Calculated properties

| Crystal | Case | Theory | Remark | Result |
|---|---|---|---|---|
| W (110), bare | (cyclopentadienyl)tris(dimethylamido)hafnium adsorbed on a full inhibitor layer of pyridine (bound by pyridine → C5H4N* + ½ H2; 4.7 per nm²), less one molecule per cell,, supercell area of 1.48 nm² | r²SCAN+rVV10 | - | d_min(H_molecule–H_inhibitor) 2.23 Å; height of the precursor's Hf relative to the undisturbed layer's topmost non-H atom 2.9 Å; net charge of the adsorbed molecule by Bader charge analysis -0.01 e |
| Mo (110), bare | bis(ethylcyclopentadienyl)ruthenium adsorbed on a full inhibitor layer of ethanol (bound by EtOH → C2H5O* + ½ H2; 5.9 per nm²), less one molecule per cell,, supercell area of 1.54 nm² | r²SCAN+rVV10 | the reference layer relaxed to a lower form | d_min(H_molecule–H_inhibitor) 2.29 Å; height of the precursor's Ru relative to the undisturbed layer's topmost non-H atom 2.8 Å; net charge of the adsorbed molecule by Bader charge analysis 0.01 e |
| hydroxylated monoclinic ZrO2(-111) with 4.5 bridging OH nm⁻² | tricarbonyl(trimethylenemethane)ruthenium adsorbed on a full inhibitor layer of (dimethylamino)trimethylsilane (bound by SiMe3(NMe2) + H* → SiC3H9* + C2H7N; 3.0 per nm²), supercell area of 1.33 nm² | r²SCAN+rVV10 | - | d_min(H_molecule–H_inhibitor) 2.15 Å; height of the precursor's Ru relative to the undisturbed layer's topmost non-H atom 3.0 Å; net charge of the adsorbed molecule by Bader charge analysis -0.01 e |
| amorphous WO3 with 4.1 OH per nm² (a model of tungsten's native oxide) | tetrakis(dimethylamido)hafnium adsorbed on a full inhibitor layer of (dimethylamino)trimethylsilane (bound by SiMe3(NMe2) + H* → SiC3H9* + C2H7N; 2.7 per nm²), 1.46 nm² cell | r²SCAN+rVV10 | one patch of a glass that a learned potential made | d_min(H_molecule–H_inhibitor) 2.05 Å; height of the precursor's Hf relative to the undisturbed layer's topmost non-H atom 1.8 Å; net charge of the adsorbed molecule by Bader charge analysis 0.02 e |
| bare Ru(0001) | (1-ethyl-1,4-cyclohexadiene)(ethylbenzene)ruthenium adsorbed on a full inhibitor layer of trimethoxy(propyl)silane (bound by Si(nPr)(OMe)3 → SiC6H15O3* + ½ H2; 1.9 per nm²), 1.57 nm² cell | r²SCAN+rVV10 | - | d_min(H_molecule–H_inhibitor) 2.15 Å; height of the precursor's Ru relative to the undisturbed layer's topmost non-H atom 1.7 Å; net charge of the adsorbed molecule by Bader charge analysis 0.01 e |
| pristine (100) surface of TiN | (benzene)(1,3-cyclohexadiene)ruthenium adsorbed on a full inhibitor layer of butanethiol (bound by BuSH → C4H9S* + ½ H2; 5.6 per nm²), supercell area of 1.78 nm² | r²SCAN+rVV10 | its electronic state is in doubt; the reference layer relaxed to a lower form | d_min(H_molecule–H_inhibitor) 2.24 Å; height of the precursor's Ru relative to the undisturbed layer's topmost non-H atom 3.7 Å; net charge of the adsorbed molecule by Bader charge analysis 0.01 e |
| native copper oxide modeled as Cu2O(100) with 5.6 bridging OH nm⁻² | bis(ethylcyclopentadienyl)ruthenium adsorbed on a full inhibitor layer of butylphosphonic acid (bound by BuPO3H2 + OH* → PC4H10O3* + H2O; 5.6 per nm²), less one molecule per cell,, supercell area of 1.43 nm² | r²SCAN+rVV10 | the reference layer relaxed to a lower form | d_min(H_molecule–H_inhibitor) 2.09 Å; height of the precursor's Ru relative to the undisturbed layer's topmost non-H atom 1.2 Å; net charge of the adsorbed molecule by Bader charge analysis 0.01 e |
| amorphous SiO2 film surface with an areal OH density of 4.1/nm² | (1,3-cyclohexadiene)(p-cymene)ruthenium adsorbed on a full inhibitor layer of bis(dimethylamino)dimethylsilane (bound by SiMe2(NMe2)2 + H* → SiC4H12N* + C2H7N; 2.1 per nm²), supercell area of 1.45 nm² | r²SCAN+rVV10 | one patch of a glass that a learned potential made; the slab has a lower form | d_min(H_molecule–H_inhibitor) 2.19 Å; height of the precursor's Ru relative to the undisturbed layer's topmost non-H atom 1.8 Å; net charge of the adsorbed molecule by Bader charge analysis 0.00 e |
| amorphous HfO2 with 6.7 OH per nm² | (cyclopentadienyl)tris(dimethylamido)hafnium adsorbed on a full inhibitor layer of isopropanol (bound by iPrOH + OH* → C3H7O* + H2O; 5.0 per nm²), 1.19 nm² cell | r²SCAN+rVV10 | one patch of a glass that a learned potential made | d_min(H_molecule–H_inhibitor) 2.25 Å; height of the precursor's Hf relative to the undisturbed layer's topmost non-H atom 2.1 Å; net charge of the adsorbed molecule by Bader charge analysis 0.01 e |
| Co (0001), bare | bis(ethylcyclopentadienyl)ruthenium adsorbed on a full inhibitor layer of ethanol (bound by EtOH → C2H5O* + ½ H2; 5.4 per nm²), less one molecule per cell,, supercell area of 1.47 nm² | r²SCAN+rVV10 | the reference layer relaxed to a lower form | d_min(H_molecule–H_inhibitor) 2.19 Å; height of the precursor's Ru relative to the undisturbed layer's topmost non-H atom 2.3 Å; net charge of the adsorbed molecule by Bader charge analysis -0.01 e |
| amorphous Ta2O5 film surface with an areal OH density of 4.7/nm² | tetrakis(dimethylamido)hafnium adsorbed on a full inhibitor layer of aniline (bound by aniline + OH* → C6H6N* + H2O; 3.9 per nm²), supercell area of 1.27 nm² | r²SCAN+rVV10 | one patch of a glass that a learned potential made; the slab has a lower form | d_min(H_molecule–H_inhibitor) 2.23 Å; height of the precursor's Hf relative to the undisturbed layer's topmost non-H atom 1.6 Å; net charge of the adsorbed molecule by Bader charge analysis 0.01 e |
| Cu (111), bare | bis(cyclopentadienyl)ruthenium adsorbed on a full inhibitor layer of aniline (bound by aniline → C6H6N* + ½ H2; 5.4 per nm²), supercell area of 1.48 nm² | r²SCAN+rVV10 | - | d_min(H_molecule–H_inhibitor) 2.12 Å; height of the precursor's Ru relative to the undisturbed layer's topmost non-H atom 3.8 Å; net charge of the adsorbed molecule by Bader charge analysis 0.00 e |